Simulation summary

When NiPd5Au2 (Pbam) is calculated with r²SCAN, the m(Ni) is 1.25 Bohr magnetons.